Computed values

Task: estimate the PET-OMat-S (machine-learned potential) result for Ta3Nb4 (space group I4/mmm, #139) (-0.75% (110) biaxial strain).
Answer: frequency of the lowest Γ-point optical mode (negative values denote imaginary frequencies) 25.82 cm^-1

Q: What does PBEsol give for AuVO3 (space group Cm)?
A: The frequency of the lowest Γ-point optical mode (negative values denote imaginary frequencies) is 110.8 cm^-1, the one-third of the trace of the high-frequency dielectric tensor is 6.622 and the directionally averaged long-wavelength refractive index is 2.573.

Task: estimate the PBEsol result for Ga2Al2NP3 (space group C2, #5).
Answer: frequency of the lowest Γ-point optical mode (negative values denote imaginary frequencies) 120.3 cm^-1

Q: What does r2SCAN give for Ca2CdTeO6 (space group R3, #146)?
A: The frequency of the lowest Γ-point optical mode (negative values denote imaginary frequencies) is 126.6 cm^-1, the one-third of the trace of the high-frequency dielectric tensor is 3.770, the directionally averaged long-wavelength refractive index is 1.942 and the birefringence Δn (ne − no) is -0.024.